Calculated properties

r2SCAN+rVV10 gives the 197Au Mössbauer spectrum of Sr8Au2N (space group C2/m) a ΔEQ(Au) of 1.67 mm/s, a principal EFG component Vzz at the Au site of 15.5 ×10²¹ V/m² and a gold electric field gradient (EFG) asymmetry parameter of 0.26. DFT (r2SCAN) gives the 197Au Mössbauer spectrum of ZrPt2Au (space group I4/mmm) a ΔEQ(Au) of -1.78 mm/s, a principal EFG component Vzz at the Au site of -16.8 ×10²¹ V/m² and a gold electric field gradient (EFG) asymmetry parameter of 0.00. DFT (r2SCAN) gives recoil-free γ-ray resonance absorption by gold-197 in Al₂AuY₂ (space group No. 127) a ΔEQ(Au) of 0.35 mm/s, a principal EFG component Vzz at the Au site of 3.29 ×10²¹ V/m² and a gold electric field gradient (EFG) asymmetry parameter of 0.00. DFT (r2SCAN) gives recoil-free γ-ray resonance absorption by gold-197 in Au₂Pd₃Ac (space group No. 191) a ΔEQ(Au) of -3.44 mm/s, a principal EFG component Vzz at the Au site of -32.4 ×10²¹ V/m² and a gold electric field gradient (EFG) asymmetry parameter of 0.00. r2SCAN+rVV10 predicts that the 193Ir Mössbauer spectrum of Ir(SH)Se (space group P3m1) has a ΔEQ(Ir) of 2.06 mm/s, a principal EFG component Vzz at the Ir site of 13.3 ×10²¹ V/m² and an iridium electric field gradient (EFG) asymmetry parameter of 0.00. DFT (r2SCAN) predicts that recoil-free γ-ray resonance absorption by gold-197 in AuTiZr₂C (space group No. 123) has a ΔEQ(Au) of -0.57 mm/s, a principal EFG component Vzz at the Au site of -5.34 ×10²¹ V/m² and a gold electric field gradient (EFG) asymmetry parameter of 0.00. r2SCAN+rVV10 predicts that recoil-free γ-ray resonance absorption by gold-197 in Sn₂AuAgSe₄ (space group No. 42) has a ΔEQ(Au) of -1.82 mm/s, a principal EFG component Vzz at the Au site of -15.8 ×10²¹ V/m² and a gold electric field gradient (EFG) asymmetry parameter of 0.75. DFT (r2SCAN) predicts that recoil-free γ-ray resonance absorption by gold-197 in AuPtMn₂Sb₂ (space group No. 160) has a ΔEQ(Au) of -0.03 mm/s, a principal EFG component Vzz at the Au site of -0.31 ×10²¹ V/m² and a gold electric field gradient (EFG) asymmetry parameter of 0.00. r2SCAN+rVV10 gives recoil-free γ-ray resonance absorption by gold-197 in AuLuSrSe₃ (space group No. 11) a ΔEQ(Au) of 1.76 mm/s, a principal EFG component Vzz at the Au site of 16.6 ×10²¹ V/m² and a gold electric field gradient (EFG) asymmetry parameter of 0.03. DFT (r2SCAN) predicts that recoil-free γ-ray resonance absorption by iridium-193 in Ir₄Dy₅Si₁₀ (space group No. 127) has a ΔEQ(Ir) of -1.28 mm/s, a principal EFG component Vzz at the Ir site of -7.82 ×10²¹ V/m² and an iridium electric field gradient (EFG) asymmetry parameter of 0.62. DFT (r2SCAN) gives recoil-free γ-ray resonance absorption by gold-197 in AuSe (space group No. 15) a ΔEQ(Au) of -3.42 mm/s, a principal EFG component Vzz at the Au site of -29.1 ×10²¹ V/m² and a gold electric field gradient (EFG) asymmetry parameter of 0.82. DFT (r2SCAN) gives the 197Au Mössbauer spectrum of Cu2Au2Si (space group Fmm2) a ΔEQ(Au) of 1.37 mm/s, a principal EFG component Vzz at the Au site of 12.6 ×10²¹ V/m² and a gold electric field gradient (EFG) asymmetry parameter of 0.38. DFT (r2SCAN) predicts that recoil-free γ-ray resonance absorption by gold-197 in AuPt₆V (space group No. 123) has a ΔEQ(Au) of 0.63 mm/s, a principal EFG component Vzz at the Au site of 5.90 ×10²¹ V/m² and a gold electric field gradient (EFG) asymmetry parameter of 0.00. DFT (r2SCAN) predicts that recoil-free γ-ray resonance absorption by iridium-193 in Ir₂HfYb (space group No. 123) has a ΔEQ(Ir) of 0.81 mm/s, a principal EFG component Vzz at the Ir site of 5.23 ×10²¹ V/m² and an iridium electric field gradient (EFG) asymmetry parameter of 0.00. DFT (r2SCAN) predicts that recoil-free γ-ray resonance absorption by iridium-193 in Ga₂ZnIr₂TiLi₂ (space group No. 115) has a ΔEQ(Ir) of 0.50 mm/s, a principal EFG component Vzz at the Ir site of 2.83 ×10²¹ V/m² and an iridium electric field gradient (EFG) asymmetry parameter of 1. DFT (r2SCAN) gives recoil-free γ-ray resonance absorption by iridium-193 in Al₈Ir₂Cr (space group No. 71) a ΔEQ(Ir) of -2.67 mm/s, a principal EFG component Vzz at the Ir site of -16.1 ×10²¹ V/m² and an iridium electric field gradient (EFG) asymmetry parameter of 0.69.